[rev-vdW-DF2] formation of MoO2NBr* and HBr* from MoO2(HBr)NBr* on the Mo/N-terminated (001) facet of β-phase Mo2N (remark: this method puts whole depositions too far uphill): reaction energy for separately adsorbed reactants and products = -0.28 eV
[optB88-vdW//rev-vdW-DF2] the reaction SiClF2* → SiF2* + Cl* on Ru/Si-terminated CsCl-type RuSi(110) (remark: not checked against measurements): reaction energy for separately adsorbed reactants and products = 0.54 eV
[rev-vdW-DF2] reaction H2* → 2 H* on Al/Ni-terminated NiAl(110) precovered with 8.5 O per nm², 0.94 nm² surface supercell (remark: not checked against measurements): reaction energy for separately adsorbed reactants and products = 0.12 eV
[HSE06-D3(BJ)//r²SCAN+rVV10] OH-terminated amorphous SiO2 (4.1 OH/nm²), reaction O-H* + O-Ru(C5H5)* → (O)2Ru* + CpH (later ligand exchange; following O-H* + RuCp2 → O-Ru(C5H5)* + CpH; the grafted Ru is bonded to one O and one OH of the surface), surface cell area 1.45 nm² (remark: not checked against measurements; one patch of a glass that a learned potential made): reaction energy to the separated products at the best site found = 3.36 eV
[rev-vdW-DF2] surface reaction Al(C2H5)Cl_ads → Al(C2H5)_ads + Cl_ads on CoAl(110), Al/Co termination (remark: this method puts whole depositions too far uphill): reaction energy for separately adsorbed reactants and products = -0.24 eV
[r²SCAN+rVV10] clean Ru(0001), reaction Ru(dmbd)(CO)3 → Ru(dmbd)(CO)3* (between the inhibitors; Ru(dmbd)(CO)3 = tricarbonyl(2,3-dimethylbutadiene)ruthenium) at a full inhibitor layer of (dimethylamino)trimethylsilane (bound by SiMe3(NMe2) → SiC5H14N* + ½ H2; 1.9 per nm²), 1.57 nm² surface unit cell (remark: not checked against measurements; the inhibitors move aside, over an unknown barrier): reaction energy before product desorption, relative to the separated reactants = -2.93 eV
[r²SCAN+rVV10//rev-vdW-DF2] cyclo[CH2CHCHCHCHCH]* → C6H6* + H* on Ir(111) (remark: not checked against measurements): reaction energy for separately adsorbed reactants and products = -0.54 eV
[optB88-vdW//rev-vdW-DF2] SiI2CH2CHCH2* dissociation into CH2CHCH2* and SiI2* on the Co/Si-terminated CoSi(100) surface (remark: not checked against measurements; a pose with a barely broken bond is lower): reaction energy for separately adsorbed reactants and products = -0.22 eV
[optB88-vdW//rev-vdW-DF2] Ti(CH3C(CH2)CH3)F3(ad) → TiF3(ad) + CH3C(CH2)CH3(ad) on Al3Ti(110) (Al-terminated) (remark: this method puts whole depositions too far uphill): reaction energy for separately adsorbed reactants and products = 0.45 eV
[rev-vdW-DF2] CH3CH* dissociation into CH3* and CH* on the Al/Rh-terminated RhAl(110) surface (remark: not checked against measurements): reaction energy for separately adsorbed reactants and products = 0.44 eV
[r²SCAN+rVV10//rev-vdW-DF2] N(CH3)3* dissociation to CH3N(CH2)CH3* + H* at the (110) surface of tungsten (remark: not checked against measurements): reaction energy for separately adsorbed reactants and products = -1.06 eV
[HSE06-D3(BJ)//r²SCAN+rVV10] silicon (100) surface in the 2×1 reconstruction with one chlorine atom at each end of every dimer, etch step (*Si)2(*SiCl)SiCl → the surface without it + SiCl2(g) (SiCl2 leaving, with its neighbour's Cl; biaxially strained by -2%), 1.14 nm² supercell (remark: r2SCAN+rVV10 missed its lab check on desorption; for the first to leave a perfect terrace): net energy change of the reaction ending in isolated products = 5.45 eV
[optB88-vdW//rev-vdW-DF2] surface reaction SiH2Cl_ads → SiHCl_ads + H_ads on CoSi2(110), Co/Si termination (remark: not checked against measurements): reaction energy for separately adsorbed reactants and products = 0.07 eV
[optB88-vdW//rev-vdW-DF2] breakdown of CCN already adsorbed on Si-terminated Mo3Si(110) into CN* and adsorbed C (remark: not checked against measurements): reaction energy for separately adsorbed reactants and products = 1.02 eV
[rev-vdW-DF2] surface reaction CH2OH_ads → CHOH_ads + H_ads on NiSi(111), Ni/Si termination (remark: not checked against measurements): reaction energy for separately adsorbed reactants and products = 0.07 eV
[rev-vdW-DF2] the reaction NH2* + O* → NH* + OH* on Al-terminated θ-CuAl2(001) (remark: not checked against measurements): reaction energy for separately adsorbed reactants and products = 0.54 eV
[r²SCAN+rVV10//rev-vdW-DF2] reaction MoCp2* → Mo(Cp)* + (Cp)* on Mo(110) (remark: this method puts whole depositions too far uphill): reaction energy for separately adsorbed reactants and products = -0.09 eV
[optB88-vdW//rev-vdW-DF2] Ti(C6H6)2* → Ti(C6H6)* + C6H6* on Si-terminated C54-TiSi2(111) (remark: this method puts whole depositions too far uphill): reaction energy for separately adsorbed reactants and products = -1.55 eV
[rev-vdW-DF2//r²SCAN+rVV10] Re(0001) whose terrace holds 3.8 F atoms per nm², etch step *ReF3 + *F → ReF4(g) (the Re is an adatom, and takes F from the terrace), surface unit cell of 1.05 nm² (remark: not checked against measurements; the path was followed in a higher electronic state): surface reaction energy before product desorption = 0.32 eV
[RPBE//r²SCAN+rVV10] H-terminated GaN(0001) apart from the reaction site, reaction Al(CH3)3(g) + NH2* → NH(Al(CH3)2)* + CH4(g) (exchange with a surface group; the two bonds swap partners) at a surface Ga atom, three out of four top-layer atoms carry H, as does an Ga next to the site, 1.05 nm² simulation cell (remark: not checked against measurements; other bonds change too; the surface rearranged as it relaxed): reaction energy after desorption of the gaseous product, relative to the separated reactants = -0.94 eV, product-complex energy relative to the separated reactants (products adsorbed, not yet desorbed) = -0.88 eV, desorption energy of the gas-phase product = -0.06 eV
[RPBE//r²SCAN+rVV10] TiN(111) with θ(O) = 1 at the next N sites and θ(H) = 1/3 on top of the O, reaction O-H* + CoCp2 → O-Co(C5H5)* + CpH (CoCp2 = bis(cyclopentadienyl)cobalt), 0.93 nm² surface unit cell (remark: not checked against measurements): overall energy change of reaction from isolated reactants to isolated products = 0.65 eV, annealed-surface reaction energy, separated reactants to separated products = 0.76 eV
[r²SCAN+rVV10//rev-vdW-DF2] scission of RhCl(CO)2* into Rh(CO)2* and Cl* on Si-terminated MnP-type RhSi(011) (cell axes ordered b < a < c) (remark: this method puts whole depositions too far uphill): reaction energy for separately adsorbed reactants and products = -0.65 eV
[rev-vdW-DF2 on r²SCAN+rVV10 geometries] hydrogenated amorphous silicon carbonitride (a-SiCN:H, 39 at.% H, Si36N22C28H54 cell), reaction Si-C + CH3OH → Si-OCH3 + H-C of one molecule with one Si-C bond, scission of a representative 1.9 Å bond, with 1 N and 3 C around the attacked silicon and 1 H and 3 Si around the leaving carbon, whose other bonds lie 104°, 110° and 121° from it (remark: the same calculation in r2SCAN+rVV10 missed its lab check on reaction energies; the glass is a bond-switching model): energy change on reaction, starting from the free gas and the gas-free glass (negative when favoured) = 1.65 eV
[r²SCAN+rVV10] Ta(110) whose terrace holds 0.8 Cl atoms per nm², etch step *TaCl3 + *Cl → TaCl4(g) (the Ta is an adatom, and takes Cl from the terrace), surface unit cell of 1.23 nm² (remark: not checked against measurements; the open-shell product is less sure): ΔE_r for forming the separated products = 5.85 eV
[RPBE//rev-vdW-DF2] the reaction CH3CHCHCH2* → CH2CHCHCH2* + H* on Rh(111) (remark: not checked against measurements): reaction energy for separately adsorbed reactants and products = -0.04 eV
[r²SCAN+rVV10//rev-vdW-DF2] CH2CHC* dissociation to CHCHC* + H* at the (111) surface of nickel (remark: not checked against measurements): reaction energy for separately adsorbed reactants and products = -0.13 eV
[ωB97M-V//r²SCAN+rVV10] hydroxylated m-HfO2(-111) (2.3 terminal OH nm⁻², 2.3 bridging OH nm⁻²), reaction O-HfBr3* + H2O → O-HfBr2(OH)* + HBr (co-reactant's ligand exchange; following O-H* + HfBr4 → O-HfBr3* + HBr; the grafted Hf is bonded to two O and one OH of the surface), surface cell area 1.31 nm² (remark: not checked against measurements; other bonds change too): reaction energy after desorption of the gaseous product, relative to the separated reactants = 0.16 eV, product-complex energy relative to the separated reactants (products adsorbed, not yet desorbed) = -0.44 eV, desorption energy of the gas-phase product = 0.59 eV
[r²SCAN+rVV10//rev-vdW-DF2] reaction MoCl* → Mo* + Cl* on Mo/Si-terminated tetragonal MoSi2(110) (remark: this method puts whole depositions too far uphill): reaction energy for separately adsorbed reactants and products = 0.81 eV
[r²SCAN on r²SCAN+rVV10 geometries] porous organosilicate glass (SiCOH) with two methyl groups to three Si (modelled as Si27C18O45H54), reaction Si-CH3 + H2O → Si-OH + CH4 of one molecule with one Si-CH3 bond, at one 1.83 Å bond picked for a low transition state, with the attacked Si bonded to 3 O and 1 C, and the leaving C to 3 H and 1 Si at angles of 110°, 110° and 112° to the bond (remark: the same calculation in r2SCAN+rVV10 missed its lab check on reaction energies; the glass is a bond-switching model): energy of reaction (referenced to the free gas and pristine glass, with the byproduct desorbed to the gas phase, negative when favorable) = -1.19 eV
[optB88-vdW//rev-vdW-DF2] bond scission of adsorbed CHCHCHC that gives CHCHC* and CH* on the Al-terminated (100) surface of RuAl (remark: not checked against measurements): reaction energy for separately adsorbed reactants and products = 0.58 eV
[optB88-vdW//rev-vdW-DF2] the reaction CHCCH* → CHC* + CH* on Si-terminated TaSi2(10-12) (remark: not checked against measurements; the surface itself rearranges): reaction energy for separately adsorbed reactants and products = -0.24 eV
[optB88-vdW//rev-vdW-DF2] CH2C(O)CHC(CH2)O* dissociation to CH2C(O)CHC(CH)O* + H* at the (0001) surface of cobalt (remark: not checked against measurements): reaction energy for separately adsorbed reactants and products = 0.27 eV